Computed values

Formula & Space group & Theory & Energy of formation [eV/atom] \\
\hline
NiCu2 & Immm & r2SCAN & 0.04 \\